Simulation summary

PET-OMAD-S (machine-learned potential) gives Hf$_{2}$InN (R3m) a shear modulus (VRH average) of 71.69 GPa, a VRH Young's modulus of 183.6 GPa, a C11 of 234.6 GPa, a C12 of 77.62 GPa, a C13 of 101.0 GPa and a C33 of 229.0 GPa.
PET-OMAD-S (machine-learned potential) gives Ag$_{2}$Pb$_{3}$ (P6$_{3}$/mmc) a shear modulus (VRH average) of 9.71 GPa, a VRH Young's modulus of 27.39 GPa, a C11 of 59.12 GPa, a C12 of 46.62 GPa, a C13 of 45.19 GPa and a C33 of 69.56 GPa.
CHGNet 0.3.0 (machine-learned potential) predicts that USi$_{3}$ (Pm$\bar{3}$m) has a shear modulus (VRH average) of 46.55 GPa, a VRH Young's modulus of 127.6 GPa, a C11 of 215.7 GPa, a C12 of 138.3 GPa, a C44 of 52.64 GPa and a polycrystalline Poisson's ratio ν (Hill average) of 0.370.
r²SCAN gives YbBi$_{2}$O$_{4}$I (P4/mmm) a shear modulus (VRH average) of 26.98 GPa, a VRH Young's modulus of 68.26 GPa, a C11 of 129.3 GPa, a C12 of 82.47 GPa, a C13 of 21.07 GPa and a C33 of 39.29 GPa.
PET-OMat-S (machine-learned potential) predicts that Ag$_{2}$CdSiS$_{3}$Te (Pm) has a shear modulus (VRH average) of 14.56 GPa, a VRH Young's modulus of 39.44 GPa, a max. Γ phonon freq. (computed cell) of 513.5 1/cm, an energy difference ΔE with respect to the Cm ordered configuration of 3.775 meV atom⁻¹, a polycrystalline Poisson's ratio ν (Hill average) of 0.354 and a longitudinal wave velocity of the polycrystalline aggregate of 3.663 km/s.
EAM (force field) predicts that MoPt7 (P-6m2) has a shear modulus (VRH average) of 53.80 GPa, a VRH Young's modulus of 150.6 GPa, a C11 of 360.4 GPa, a C12 of 234.1 GPa, a C13 of 183.2 GPa and a C33 of 336.9 GPa.
MACE-MPA-0 (machine-learned potential) gives Na$_{3}$TaO$_{4}$ (I$\bar{4}$2m) a shear modulus (VRH average) of 16.71 GPa, a VRH Young's modulus of 44.40 GPa, a C11 of 55.32 GPa, a C12 of 34.74 GPa, a C13 of 37.48 GPa and a C33 of 58.32 GPa.
GFN1-xTB (tight binding) predicts that Ir$_{7}$Cd (Fm$\bar{3}$m) (in the unit cell of Ir$_{7}$Ga) has a shear modulus (VRH average) of 129.2 GPa, a VRH Young's modulus of 334.0 GPa, a C11 of 379.5 GPa, a C12 of 213.8 GPa, a C44 of 173.9 GPa and a polycrystalline Poisson's ratio ν (Hill average) of 0.293.
MACE-MPA-0 (machine-learned potential) predicts that Sc4TiCd5 (P4/mmm) has a shear modulus (VRH average) of 30.28 GPa, a VRH Young's modulus of 78.98 GPa, a C11 of 77.78 GPa, a C12 of 61.36 GPa, a C13 of 59.54 GPa and a C33 of 89.93 GPa.
Stillinger-Weber (force field) predicts that HgZn$_{5}$S$_{4}$Te$_{2}$ (R3) has a shear modulus (VRH average) of 32.87 GPa, a VRH Young's modulus of 87.40 GPa, a C11 of 141.5 GPa, a C12 of 72.39 GPa, a C13 of 55.16 GPa and a C33 of 125.5 GPa.
PET-MAD-S 1.6 (machine-learned potential) gives Hf$_{3}$Ir$_{2}$PdGaAl$_{2}$ (Amm2) a shear modulus (VRH average) of 82.73 GPa, a VRH Young's modulus of 212.9 GPa, a polycrystalline Poisson's ratio ν (Hill average) of 0.287, a longitudinal wave velocity of the polycrystalline aggregate of 4.680 km/s, a shear sound speed (polycrystalline) of 2.559 km/s and a Debye characteristic temperature from elastic data of 331.7 K.
SevenNet-0 (machine-learned potential) predicts that YCu$_{2}$BiO$_{2}$Se$_{2}$ (Cm) has a shear modulus (VRH average) of 23.86 GPa, a VRH Young's modulus of 64.81 GPa, a max. Γ phonon freq. (computed cell) of 497.1 1/cm, an energy difference ΔE with respect to the P4mm ordered configuration of 1.487 meV atom⁻¹, a polycrystalline Poisson's ratio ν (Hill average) of 0.358 and a longitudinal wave velocity of the polycrystalline aggregate of 3.807 km/s.
GGA-PBEsol gives KSbF$_{6}$ (Fm$\bar{3}$m) a shear modulus (VRH average) of 5.48 GPa, a VRH Young's modulus of 14.75 GPa, a C11 of 42.15 GPa, a C12 of 2.96 GPa and a C44 of 1.42 GPa.
MACE-MPA-0 (machine-learned potential) gives Ba2PdNiSb2 (P-6m2) a shear modulus (VRH average) of 21.00 GPa, a VRH Young's modulus of 55.10 GPa, a C11 of 95.41 GPa, a C12 of 58.44 GPa, a C13 of 25.55 GPa and a C33 of 58.70 GPa.
r²SCAN+D3(BJ) predicts that GeGaBiSe (P3m1) has a shear modulus (VRH average) of 17.91 GPa, a VRH Young's modulus of 45.16 GPa, a C11 of 85.27 GPa, a C12 of 23.30 GPa and a C13 of 18.30 GPa.
PET-MAD-S 1.6 (machine-learned potential) predicts that In$_{3}$LaAs$_{2}$ (P$\bar{3}$m1) has a shear modulus (VRH average) of 10.17 GPa, a VRH Young's modulus of 28.89 GPa, a C11 of 79.01 GPa, a C12 of 73.86 GPa, a C13 of 29.25 GPa and a C33 of 119.8 GPa.
MACE-MPA-0 (machine-learned potential) gives Ni$_{2}$Ag$_{3}$Cu$_{2}$ (C2/m) a shear modulus (VRH average) of 29.55 GPa, a VRH Young's modulus of 81.47 GPa, a polycrystalline Poisson's ratio ν (Hill average) of 0.379, a longitudinal wave velocity of the polycrystalline aggregate of 4.006 km/s, a shear sound speed (polycrystalline) of 1.770 km/s and a Debye characteristic temperature from elastic data of 245.1 K.
PET-OMAD-S (machine-learned potential) predicts that GaAlBi2 (Pmm2) has a shear modulus (VRH average) of 19.36 GPa, a VRH Young's modulus of 50.22 GPa, a polycrystalline Poisson's ratio ν (Hill average) of 0.297, a longitudinal wave velocity of the polycrystalline aggregate of 3.164 km/s, a shear sound speed (polycrystalline) of 1.700 km/s and a Debye characteristic temperature from elastic data of 178.2 K.
SevenNet-0 (machine-learned potential) predicts that CaNiF5 (Immm) (remark: doubtful: it relaxed to a cell whose proportions differ from the given one's by over 8%) has a shear modulus (VRH average) of 23.18 GPa, a VRH Young's modulus of 61.93 GPa, a max. Γ phonon freq. (computed cell) of 454.1 1/cm, a polycrystalline Poisson's ratio ν (Hill average) of 0.336, a longitudinal wave velocity of the polycrystalline aggregate of 5.486 km/s and a shear sound speed (polycrystalline) of 2.726 km/s.
r²SCAN+D3(BJ) gives PtS$_{2}$ (P$\bar{3}$m1) (in the unit cell of NiS$_{2}$) a shear modulus (VRH average) of 64.03 GPa, a VRH Young's modulus of 161.9 GPa, a C11 of 334.0 GPa, a C12 of 131.7 GPa, a C13 of 89.07 GPa and a C33 of 77.98 GPa.
PET-MAD-S 1.6 (machine-learned potential) gives Ba$_{3}$NaTa$_{4}$Ir$_{4}$ (I4mm) a shear modulus (VRH average) of 27.23 GPa, a VRH Young's modulus of 69.15 GPa, a C11 of 153.5 GPa, a C12 of 60.45 GPa, a C13 of 21.10 GPa and a C33 of 42.85 GPa.
SevenNet-0 (machine-learned potential) predicts that NiCr$_{2}$SnO$_{6}$ (R3) has a shear modulus (VRH average) of 65.41 GPa, a VRH Young's modulus of 173.8 GPa, a C11 of 266.5 GPa, a C12 of 143.8 GPa, a C13 of 120.1 GPa and a C33 of 226.5 GPa.
LDA gives KBa$_{2}$O$_{6}$Br (Fm$\bar{3}$m) a shear modulus (VRH average) of 49.64 GPa, a VRH Young's modulus of 127.3 GPa, a C11 of 209.1 GPa, a C12 of 41.68 GPa and a C44 of 34.50 GPa.
PET-OMat-S (machine-learned potential) gives YTlSe2 (R-3m) (on the lattice of ScTlSe2) a shear modulus (VRH average) of 29.66 GPa, a VRH Young's modulus of 76.04 GPa, a C11 of 97.17 GPa, a C12 of 31.98 GPa, a C13 of 41.11 GPa and a C33 of 101.4 GPa.